Crystal & Space group & Case & Functional & Electron-phonon resistivity at 77 K in the Ziman approximation [micro-ohm cm] \\
\hline
Cu3Au-type Ir$_3$Ti & - & - & the Boltzmann equation for a metal (r²SCAN, scaled by Ziman's formula, with PBEsol's spin-orbit correction) & 2.09 \\
Cu3Au-type Ir$_3$V & - & - & the Boltzmann equation for a metal (r²SCAN, scaled by Ziman's formula, with PBEsol's spin-orbit correction) & 1.81 \\
cubic Hf$_4$N & Pm-3m, #221 & - & the Boltzmann equation for a metal (r²SCAN, scaled by Ziman's formula, with PBEsol's spin-orbit correction) & 6.34 \\
HfNb2C2 & Immm & - & the Boltzmann equation for a metal (r²SCAN, scaled by Ziman's formula, with PBEsol's spin-orbit correction) & 1.95 \\
CrB-type AlHf & Cmcm, #63 & - & the Boltzmann equation for a metal (r²SCAN, scaled by Ziman's formula, with PBEsol's spin-orbit correction) & 4.59 \\
MgSn2Sb2 & Cmc21 & - & the Boltzmann equation for a metal (r²SCAN, scaled by Ziman's formula, with PBEsol's spin-orbit correction) & 46.10 \\
trigonal HfN$_3$Y$_2$ & P-3m1, #164 & - & the Boltzmann equation for a metal (r²SCAN, scaled by Ziman's formula, with PBEsol's spin-orbit correction) & 1.13 \\
cubic TaTc$_2$Ti & Fm-3m, #225 & - & the Boltzmann equation for a metal (r²SCAN, scaled by Ziman's formula, with PBEsol's spin-orbit correction) & 1.06 \\
tetragonal Ca$_4$MgPb$_3$ & I4/mcm, #140 & - & the Boltzmann equation for a metal (r²SCAN, scaled by Ziman's formula, with PBEsol's spin-orbit correction) & 24.96 \\
Sc3HfN4 & Cmmm & - & the Boltzmann equation for a metal (r²SCAN, scaled by Ziman's formula, with PBEsol's spin-orbit correction) & 0.43 \\
monoclinic GeSc$_5$Te$_5$ & C2/m, #12 & - & the Boltzmann equation for a metal (r²SCAN, scaled by Ziman's formula, with PBEsol's spin-orbit correction) & 5.57 \\
ReAl & P4/nmm & - & the Boltzmann equation for a metal (r²SCAN, scaled by Ziman's formula, with PBEsol's spin-orbit correction) & 5.78 \\
trigonal Sb$_2$TeY$_3$ & P-3m1, #164 & - & the Boltzmann equation for a metal (r²SCAN, scaled by Ziman's formula, with PBEsol's spin-orbit correction) & 3.95 \\
trigonal C$_3$HfZr$_2$ & P-3m1, #164 & - & the Boltzmann equation for a metal (r²SCAN, scaled by Ziman's formula, with PBEsol's spin-orbit correction) & 0.93 \\
orthorhombic CuHf$_3$O & Cmcm, #63 & - & the Boltzmann equation for a metal (r²SCAN, scaled by Ziman's formula, with PBEsol's spin-orbit correction) & 18.69 \\
orthorhombic Bi$_3$Sc$_4$Se & Cmmm, #65 & - & the Boltzmann equation for a metal (r²SCAN, scaled by Ziman's formula, with PBEsol's spin-orbit correction) & 5.72 \\
CrB-type HfNi & - & - & the Boltzmann equation for a metal (r²SCAN, scaled by Ziman's formula, with PBEsol's spin-orbit correction) & 5.45 \\
tetragonal N$_4$ThY$_4$ & I4/m, #87 & - & the Boltzmann equation for a metal (r²SCAN, scaled by Ziman's formula, with PBEsol's spin-orbit correction) & 3.92 \\
anti-Th3P4-type La$_4$Sb$_3$ & - & - & the Boltzmann equation for a metal (r²SCAN, scaled by Ziman's formula, with PBEsol's spin-orbit correction) & 41.40 \\
Ta2N & P-31m & - & the Boltzmann equation for a metal (r²SCAN, scaled by Ziman's formula, with PBEsol's spin-orbit correction) & 5.38 \\
orthorhombic B$_6$Ta$_2$Ti$_3$ & Cmmm, #65 & - & the Boltzmann equation for a metal (r²SCAN, scaled by Ziman's formula, with PBEsol's spin-orbit correction) & 0.83 \\
hexagonal GeTeZr$_2$ & P6$_3$/mmc, #194 & spin-orbit: if heavy & the Boltzmann equation for a metal (r²SCAN, scaled by Ziman's formula, with PBEsol's spin-orbit correction) & 4.98 \\
rhombohedral CRe$_2$ & R3m, #160 & spin-orbit: if heavy & the Boltzmann equation for a metal (r²SCAN, scaled by Ziman's formula, with PBEsol's spin-orbit correction) & 2.32 \\
hexagonal NSi$_3$Ta$_5$ & P6$_3$/mcm, #193 & - & the Boltzmann equation for a metal (r²SCAN, scaled by Ziman's formula, with PBEsol's spin-orbit correction) & 5.91 \\
tetragonal Al$_3$Os$_2$ & I4/mmm, #139 & - & the Boltzmann equation for a metal (r²SCAN, scaled by Ziman's formula, with PBEsol's spin-orbit correction) & 3.03 \\
monoclinic Ca$_2$Ir$_2$Si & C2/c, #15 & - & the Boltzmann equation for a metal (r²SCAN, scaled by Ziman's formula, with PBEsol's spin-orbit correction) & 4.90 \\
rhombohedral Hf$_4$KS$_8$ & R-3m, #166 & - & the Boltzmann equation for a metal (r²SCAN, scaled by Ziman's formula, with PBEsol's spin-orbit correction) & 14.32 \\
YHfPt6 & P4/mmm & - & the Boltzmann equation for a metal (r²SCAN, scaled by Ziman's formula, with PBEsol's spin-orbit correction) & 3.48 \\